Computed values

ScMoGe (space group Pnma)
functional: r2SCAN
net magnetic moment: 0.00 μB/atom

Ba3N (space group P6_322)
functional: r2SCAN
net magnetic moment: 0.00 μB/atom

V3Ni4Pt2 (space group Immm)
functional: r2SCAN
formation energy: -0.35 eV/atom

CoFe5N6 (space group C2), (310) surface
functional: r2SCAN
surface energy: 1.43 J/m2

KAlTaO3F3 (space group I2_12_12_1)
functional: HSE06
computed least direct gap: 6.14 eV

Rh8CdZn7Sb8 (space group R-3m)
functional: r²SCAN+rVV10
computed band gap: 0.00 eV

Hf11Sn2N10 (space group P-3m1)
functional: r2SCAN
density: 12.90 g/cm³
energy above competing phases: 35 meV/atom
cohesive energy: 7.07 eV/atom
states at Fermi level: 0.21 per eV per atom

HfSnO4 (space group Pmmm)
functional: the study of doping limits (r²SCAN, against HSE06's band edges)
n-type doping limit below the conduction-band bottom: -1.13 eV

LaMgZnTaO6(110) (space group P4_2/n)
functional: r2SCAN
surface energy: 1.44 J/m2

Be2(BO3)F (space group R-3c), (10-14) surface
functional: r2SCAN
surface energy: 0.79 J/m2

AlMo7Si15PO48 (space group P1)
functional: r²SCAN+U
density: 3.78 g/cm³

K2B3C13 (space group P6/mmm), compare: mixture
functional: PBEsol
volume in PBEsol: 13.32 Å³ per atom
formation energy in PBEsol: -0.065 eV per atom

PtInSn (space group P4/nmm)
functional: r2SCAN
density: 10.69 g/cm³
energy above competing phases: 14 meV/atom
cohesive energy: 4.32 eV/atom
states at Fermi level: 0.31 per eV per atom

Ag2CdGeTeSe3 (space group Cm)
functional: r²SCAN+rVV10
computed least direct gap: 0.18 eV

WSi2O6 (space group C2/c)
functional: r²SCAN+U
largest atomic moment: 0.91 μB
magnetisation: 0.21 T
lead of parallel spins over the best other order: 1 meV per magnetic atom

Hg9Cd9Zn2Te4S16 (space group P-4)
functional: r²SCAN+rVV10
Debye mean of the sound speeds: 1.76 km/s
highest sound speed in any direction: 3.78 km/s
lowest sound speed in any direction: 1.16 km/s
acoustic impedance of a polycrystal: 22.4 MRayl
least lattice thermal conductivity at 300 K by Cahill's model: 0.41 W/(m K)